First-principles data

Within rev-vdW-DF2, atomic Cu adsorbed on Al-terminated θ-CuAl2(001) precovered with 5.5 Cl per nm² (1.46 nm² cell) (remark: the surface itself rearranges; an adsorbed atom has sunk below the surface) is found to have a shortest bond from adsorbate Cu to surface Al of 2.37 Å and a shortest bond from adsorbate Cu to surface Cu of 2.59 Å.